When EtOH adsorbed on bare β-Mo2N(001) (coverage 0.69 per nm², intact) is calculated with r2SCAN+rVV10 (remark: this method missed its lab check; the surface is metastable, as it has a lower form), the adsorbate binding energy Eb (more negative = stronger binding) is -1.13 eV.
When one Li atom on free-standing monolayer 1H-MoS2 with three empty S columns about one ring (where it lands) is calculated with r2SCAN+rVV10, the net Bader charge of Li is 0.91 e, the site-projected moment of Li (Hirshfeld scheme) is 0.00 μB, the total spin moment of the cell is 1 μB, the d_min(Li–S) is 2.52 Å and the d_min(Li–Mo) is 2.90 Å.
When SiMe3Cl adsorbed on Mo(110), with half a layer of O in threefold hollows (2×1) (coverage 0.89 per nm², intact) is calculated with RPA@PBEsol//r2SCAN+rVV10 (remark: not checked against measurements; at best metastable, as a reacted form is lower in r2SCAN+rVV10), the adsorbate binding energy Eb (more negative = stronger binding) is -0.53 eV.
We ran HSE06-D3(BJ) on r2SCAN+rVV10 geometries on 3-ML H-MoTe2 with AbA/CaC/AbA interlayer registry (sites lettered from the bottom, anions in capitals) (remark: not checked against measurements) and found that its potential step ΔV (upper minus lower vacuum) is 0.0 mV and its out-of-plane 2D polarization (positive upward) is 0.000 pC/m.
When interstitial O in the core of the full 60° dislocation of cubic Si [Fd-3m, no. 227] (Burgers vector 1/2⟨110⟩, line along ⟨110⟩, glide plane (111), core structure: glide set, with a 5/7 ring and its core atoms paired along the line, one defect per 15.4 Å of line) is calculated with HSE06 on r2SCAN geometries (remark: the same calculation in r2SCAN missed its lab check), the defect–dislocation interaction energy at defect charge q = 0, with attraction counted as positive is 1.46 eV.
When the BCl2⁺ + BCl2 + 2e⁻ channel in electron ionization of gaseous B2Cl4 (parent molecule: diboron tetrachloride) is calculated with ωB97M-V//ωB97X-D3(BJ) (remark: not checked against measurements), the 0 K thermochemical threshold energy is 11.62 eV.
We ran ωB97M(2)//PBE0-D3(BJ) on the gas-phase reaction [GaMe2(vinyl)]2 → 2 GaMe2(vinyl) (remark: not checked against measurements) and found that its dissociation enthalpy at 298 K is 65.6 kJ mol⁻¹.
We ran CCSD(T)//ωB97X-D3(BJ) on the gas-phase electron-impact dissociative ionization ZnBrI + e⁻ → I⁺ + ZnBr + 2e⁻ (remark: not checked against measurements) and found that its 0 K thermochemical threshold energy is 13.52 eV.
We ran HSE06 on r2SCAN geometries on an In atom (bonded to 6 O; 2.87 Å from the defect) at interstitial H (charge +1; as a hydroxyl; nearest metals In at 2.7 Å, In at 2.8 Å, In at 2.9 Å, In at 3.0 Å and In at 3.1 Å) in a-InGaZnO (In:Ga:Zn = 4:1:1) (remark: such values missed their lab check, which had only other elements; a learned potential made the glass; includes a lasting rearrangement of the glass) and found that its QCC C_Q for In-115 is 241 MHz.
When CCHCH(O)CHC(a) → CCHCHCHC(a) + O(a) on the Ir(111) facet is calculated with RPBE//rev-vdW-DF2, the activation energy from the adsorbed reactant is 0.51 eV.
We ran rev-vdW-DF2 on Si2H6* → 2 SiH3* on O-precovered Ru(0001) (5.9 O/nm²) (1.02 nm² cell) (remark: this method missed its lab check on clean surfaces' barriers; an adsorbate has partly split; it may split as it lands) and found that its activation energy from the adsorbed reactant is 0.55 eV.
When a Si atom (bonded to 2 N and 2 C) of intact adsorbed SiMe2(NMe2)2 on HfO2(-111) (monoclinic, fluorinated, F coverage 18.3 nm⁻²) (coverage 0.76 per nm²) is calculated with PBEsol ΔSCF on r2SCAN+rVV10 geometries (remark: its lab check passed, but had no case like this; the surface is metastable, as it has a lower form; a bond of the surface opens), the Si 2p3/2 binding energy (referenced to the vacuum level of the adsorbate-free surface, calibrated to one measured line) is 108.80 eV.
When an O atom (bonded to 2 In, 1 Ga and 1 Zn; to 2 In and 1 Ga without the defect; 2.84 Å from the defect) at an O vacancy holding two H (charge 0; as two H on metals; the missing O was bonded to 2 In and 2 Zn; nearest metals Zn at 1.8 Å, In at 2.2 Å, In at 2.4 Å, Zn at 3.0 Å and Ga at 3.4 Å) in amorphous In-Ga-Zn oxide (In:Ga:Zn = 1:1:2) is calculated with r2SCAN meta-GGA (remark: such values missed their lab check; a learned potential made the glass), the ¹⁷O NMR quadrupolar coupling parameter C_Q is -1.83 MHz and the asymmetry parameter η of the electric field gradient tensor is 0.29.
We ran r2SCAN+rVV10//rev-vdW-DF2 on cubic Hf3N4 [I-43d, no. 220] (remark: not checked against measurements) and found that its ΔHf is -1.88 eV/atom.
When a Cl atom (bonded to 3 Cu of the surface) of reacted Al2Cl6 (split into Al2Cl5 (on Cu) and Cl (on Cu)) on bare (111)-oriented copper surface (coverage 1.14 per nm²) is calculated with r2SCAN ΔSCF on r2SCAN+rVV10 geometries (remark: its lab check passed, but had no case like this; other products may be lower), the Cl 2p3/2 core-level binding energy relative to EF (calibrated against one experimental peak) is 198.23 eV.
We ran harmonic transition-state theory on r2SCAN+rVV10//rev-vdW-DF2 on Al(C2H5)2* dissociation into Al(C2H5)* and C2H5* on the Al-terminated θ-CuAl2(001) surface (remark: the same calculation in rev-vdW-DF2 missed its lab check on barriers) and found that its log10(kf/s⁻¹) at 200 °C is 10.9, its log10(kf/s⁻¹) at 300 °C is 11.2, its log10(kf/s⁻¹) at 400 °C is 11.4 and its log10(k_rev/s⁻¹) at 300 °C, per site at unit coverages is 9.5.
We ran harmonic transition-state theory on RPBE//rev-vdW-DF2 on the reaction cyclo[C(CH2CH3)(SiI2)CHCHCHCH]* → cyclo[C(CH2CH3)(SiI)CHCHCHCH]* + I* on Si-terminated CoSi2(111) (remark: the saddle has no imaginary mode on a rigid slab) and found that its log10(kf/s⁻¹) at 200 °C is 12.1, its log10(kf/s⁻¹) at 300 °C is 12.1, its log10(kf/s⁻¹) at 400 °C is 12.2 and its log10(k_rev/s⁻¹) at 300 °C, per site at unit coverages is 8.1.
We ran PBEsol on rescaled r2SCAN geometries on an isolated [110] wire in vacuum, 0.82 nm in diameter, of tetragonal MoSi2 [I4/mmm, no. 139] (18 atoms per repeat, as Mo6Si12, 300 K, current along the wire) (remark: not checked against measurements; functionals differ widely on its moments; its moments gain little, and may vanish with more k-points) and found that its ballistic conductance is 5.91 G₀, its G_ballistic/A is 0.866 ×10¹⁵ S/m², its ballistic conductance per unit area relative to bulk is 7.12 and its (σ/τ)/(σ/τ)_bulk at equal constant τ is 4.94.
We ran r2SCAN meta-GGA on carbon incorporated interstitially at the coincidence phase boundary between (110)-oriented tetragonal WSi2 and Si-terminated, (111)-oriented cubic (3C) SiC (one solute atom per 0.71 nm², matched at 4:9 surface cells, rotated by 0.2°, SiC strained by -1.7% and -2.5%) (remark: not checked against measurements; an idealized interface, with no sites tried inside the SiC; includes a transfer of charge that parted faces wouldn't have) and found that its E_seg,FS (interstitial site in bulk WSi2, solute on the SiC fracture surface, negative if favourable) is -4.55 eV.
We ran rev-vdW-DF2 on O interstitial inside the layer of free-standing monolayer 2H-MoS2 (remark: the same atoms are lower as another defect; not checked against measurements) and found that its neutral defect formation energy referenced to O2 gas is 0.94 eV.
We ran DFT (PBEsol) on wurtzite GaN with Sr on 12.5% of the cation sites and Hf on 12.5% of the cation sites (stress-free, one quasi-random Ga36Sr6Hf6N48 cell, single domain) (remark: not checked against measurements) and found that its elastic stiffness constant C11 is 239 GPa, its elastic stiffness constant C12 is 116 GPa, its elastic stiffness constant C13 is 100 GPa, its elastic stiffness constant C33 is 244 GPa and its elastic stiffness constant C44 is 63 GPa.
When the aqueous cleavage of the Hf-O bond of Hf(OH)3-OY(OH)2(H2O) (a cluster model of doped or mixed HfO2) by F⁻ (3 further explicit waters, etchant at 1 mol/L, a path on which the metal first binds the new group) is calculated with LC-ωPBE-D3(BJ)/SMD//B3LYP-D4 (remark: this method missed its lab check; the metal has fewer neighbors than in many solids, so may react far more easily than its film; the metal may hold too few waters; ωB97M-V's barriers on metals are below measured ones; forms with a further bridge, which can be much lower, were left out), the overall free-energy barrier ΔG‡ (25 °C, largest climb from the reactants or any earlier minimum) is 58.4 kJ mol⁻¹ and the decadic logarithm of the Eyring–Polanyi rate per bond in s⁻¹ at 25 °C with etchant at 1 mol dm⁻³ is 2.6.
We ran rev-vdW-DF2 on gaseous C8H12Ge (SMILES C=[CH][Ge]([CH]=C)([CH]=C)[CH]=C) (from the crystal with space group Pbca, 8 formula units per primitive cell, hypothetical packing copied from the Si analogue) and found that its dipole moment is 0.16 D and its average Ge–C bond length is 1.950 Å.
When SiH2 adsorbed on Co(0001) is calculated with rev-vdW-DF2 (remark: this method missed its lab check), the formation energy (reference species: SiH4(g), H2(g)) is -1.33 eV.
When the surface reaction cyclo[CCCHCHCH]* → CHCHCHCC* on an Al3Ta(110) surface terminated by Al is calculated with rev-vdW-DF2, the dTS(C–C) of the breaking bond is 2.34 Å, the magnitude of the imaginary frequency at the transition state in the rigid-slab approximation is 347 cm⁻¹, the total net Bader charge of the adsorbed species in the TS geometry is -2.93 e and the ZPE correction to Ea,fwd is -0.09 eV.
When H trapped at a vacancy of Ir in IrAl [Pm-3m] is calculated with r2SCAN+rVV10 on rescaled r2SCAN geometries (remark: not checked against measurements; the real crystal is probably full of vacancies, unlike this ideal one), the common logarithm of the vacancy content per matrix atom that puts half of the H in H–vacancy complexes at 100 °C is -13.7, the common logarithm of the vacancy content per matrix atom that puts half of the H in H–vacancy complexes at 400 °C is -7.8 and the common logarithm of the vacancy content per matrix atom that puts half of the H in H–vacancy complexes at 800 °C is -5.1.
We ran DD-r2SCAN on a vanadium-on-Si substitution in alpha-quartz SiO2 (in its lowest form at each charge) (remark: not checked against measurements) and found that its Ω_rel at q = 0 is 10.8 Å3.
When an added O atom (bonded to 1 C at 1.43 Å and 1 Si at 1.73 Å with an angle of 123°; 0.6 Å into the amorphous SiO2 from the interface at the C face (000-1) of 4H-SiC) at interstitial O (charge -2; 0.6 Å into the amorphous SiO2 from the interface at the C face (000-1) of 4H-SiC) in a stack of nitrided SiO2 on the 4H-SiC{0001} faces is calculated with HSE06 ΔSCF (remark: atoms' shifts narrowly missed their lab check; one small model of the interface; a lower structure may be missing), the O 1s BE shift (reference: mean peak position inside the amorphous SiO2, defect absent) is -2.55 eV.
We ran r2SCAN meta-GGA on an O atom (bonded to 1 In, 1 Ga and 1 Zn; 3.63 Å from the defect) at an O vacancy (charge 0; the missing O was bonded to 2 In and 2 Zn; nearest metals In at 1.4 Å, Zn at 1.8 Å, In at 2.4 Å, Zn at 2.8 Å and In at 3.8 Å) in amorphous InGaZnO4 (remark: not checked against measurements; a learned potential made the glass; with the core hole its sign may differ) and found that its initial-state contribution to the O 1s binding energy shift from the average over O atoms in the defect-free film is -0.36 eV and its initial-state O 1s core-level shift (CLS) from the same atom's binding energy in the pristine structure is -0.12 eV.
When a parallel bilayer of WS2 in AbA AbA stacking (under a vertical pressure of 8 GPa, sites lettered from the bottom, anions in capitals) is calculated with DFT-LDA (remark: not checked against measurements), the relative enthalpy ΔH with respect to AbA BcB stacking is 334.53 meV per unit cell and the interlayer spacing d (between the facing atomic planes) is 3.095 Å.
When an O atom (bonded to 1 In, 1 Ga and 2 Zn; 3.54 Å from the defect) at interstitial H (charge +1; as a hydroxyl; nearest metals Zn at 2.4 Å, Zn at 2.4 Å, In at 2.7 Å, In at 2.8 Å and In at 2.8 Å) in a-InGaZnO (In:Ga:Zn = 2:1:3) is calculated with HSE06 on r2SCAN geometries (remark: such values missed their lab check; a learned potential made the glass), the ¹⁷O NMR quadrupolar coupling parameter C_Q is -2.72 MHz.
When an O atom (bonded to 3 Ga and 1 Zn; to 2 Ga and 1 Zn without the defect; 2.72 Å from the defect) at an O vacancy holding one H (charge -1; as H on metal; the missing O was bonded to 2 Ga and 2 Zn; nearest metals Zn at 1.9 Å, Ga at 2.1 Å, Ga at 2.1 Å, Zn at 2.2 Å and Zn at 3.2 Å) in amorphous Ga-Zn-O with Ga:Zn = 1:1 is calculated with r2SCAN meta-GGA (remark: such values missed their lab check; a learned potential made the glass; metals trap two of the electrons, and in HSE06 such forms are almost never as stable as charge +1), the ¹⁷O NMR quadrupolar coupling parameter C_Q is -3.94 MHz and the asymmetry parameter η of the electric field gradient tensor is 0.38.